Calculated properties

Crystal & Space group & Method & Zero-frequency electronic refractive index & High-frequency dielectric constant & Refractive index at 589 nm & Long-wavelength birefringence & Birefringence at a wavelength of 589 nm & Threshold energy for direct absorption of 1 per micrometer [eV] \\
\hline
Br4 F2 K2 Pd1 & C2/m, monoclinic & r2SCAN+rVV10 shifted to the HSE06 gap & 2.13 & 4.52 & 2.47 & 0.520 & 0.939 & 2.36 \\